Si (space group Fd-3m, No. 227), in shear on (111) along [-1-12], other stresses relaxed by DFT-r2SCAN (remark: past the first instability in r2SCAN) → strain energy (at 24.5% shear strain) 243.5 meV/atom, strain energy (at 26.2% shear strain) 274.3 meV/atom, strain energy (at 28% shear strain) 303.8 meV/atom
GaN (space group P6_3mc, No. 186), periodically ordered alloy containing 1 Al_Ga per 8 Ga lattice sites, wurtzite structure, neutral Ga7AlN8 cell of symmetry P3m1, in shear on (10-10) along [-12-10], other stresses relaxed by DFT-r2SCAN → strain energy (at 21% shear strain) 162.0 meV/atom, strain energy (at 24.5% shear strain) 211.7 meV/atom, strain energy (at 28% shear strain) 263.5 meV/atom, strain energy (at 31.5% shear strain) 314.7 meV/atom